* ScRbO2 (P6_3/mmc), at 3 GPa: LDA (VWN) calculated Eg^dir 3.786 eV
* Rb2HfCl4Br2 (I4/mmm): hybrid DFT (HSE06) calculated Eg^dir 4.872 eV
* ordered Hg0.2Zn0.8S0.6Te0.4 (Imm2): DFT (r2SCAN) calculated Eg^dir 0.820 eV
* ordered In0.25Ga0.5Al0.25Sb (I-4): hybrid DFT (HSE06) calculated Eg^dir 0.961 eV
* KPS (P21/m): hybrid DFT (HSE06) calculated Eg^dir 1.195 eV, harmonic mean of the directional hole effective masses 0.561 mₑ
* ordered AlP0.5As0.5 (R3m), cell parameters taken from Ga2PAs: M06-HF calculated Eg^dir 7.108 eV
* CoLaH6 (R-3m), under biaxial strain of -1.5% in the (0001) plane: DFT (r2SCAN) calculated Eg^dir 2.266 eV
* rhombohedral aluminum carbide, [1-100]–[0001] shear strain: +3.38%: M08-HX calculated Eg^dir 5.338 eV